DFT results

Compound, Functional, Remark, "d_min(Mo–N), adsorbate Mo to surface N [Å]", Shortest Mo(adsorbate)–Mo(surface) bond length [Å], "d_min(P–Mo), adsorbate P to surface Mo [Å]", "d_min(F–Mo), adsorbate F to surface Mo [Å]", "d_min(N–Mo), adsorbate N to surface Mo [Å]", d_Mo–P of the adsorbed species [Å]
Mo(NH2)(PF3) on Mo/N-terminated β-Mo2N(001), rev-vdW-DF2, "some starts fell apart, so it may be short-lived", 2.06, 2.33, 3.06, 2.31, 2.21, 2.30